Simulation summary

PBE predicts that a (100) slab of As₂BaCoCu in I4̄m2 (4.1 Å thick) has a surface energy of 0.6 J/m².
PET-MAD-S 1.6 (machine-learned potential) predicts that AuCdSn₂ in P3̄m1 has a formation energy of -0.1 eV per atom.
PBEsol gives Sn2Si2CGe3 in Pm a formation energy of 0.2 eV per atom.
r2SCAN predicts that a Fe-for-Pt substitution in PtSe₄Sn in Imma (1 out of 4) has a lattice constant a of 7.443 Å, a lattice constant b of 7.699 Å, a lattice constant c of 10.58 Å, a mean distance from the doped site to its 6 nearest neighbours of 2.469 Å and a change in volume per atom of -1.333 %.
PBE predicts that a (100) slab of MoNTa in P4/nmm (7.7 Å thick) has a surface energy of 3.1 J/m².
r2SCAN predicts that Fe3MnPtNi in P4mm has a density of states within about 0.2 eV of the Fermi level of 0.443 states/eV per atom, a spin polarisation near the Fermi level of -11.82 % and a largest spin moment on one atom of 3.096 μB.
PBE+D3(BJ) gives Bi₂BrI in C2/m a volume of 37 Å³ per atom.
r2SCAN+rVV10 gives Ni₂SbTe₂ in P6₃/mmc a theoretical band gap of 0.0 eV.
WC predicts that the (110) surface of Si in Ia-3 (9.3 Å film, hydrogen-capped) has an electron affinity of 3.9 eV.
revTPSS predicts that Mg₃S₄Se₄Zn₅ in Pm has a theoretical widest gap near the Fermi level of 2.097 eV and a theoretical gap between filled and empty levels of 2.097 eV.
r2SCAN+rVV10 gives a (112̄0) slab of SSe₂TeZn₄ in P3m1 (6.1 Å thick) an electron affinity of 3.5 eV.
PBEsol predicts that a neutral Sc monovacancy (site 1 of 2) in In₂N₅Sc₃ in R3̄m (supercell size: 30 atoms, reference: pure elements) (remark: doubtful: it includes the strain energy of another functional's geometry) has a formation energy of 9.6 eV.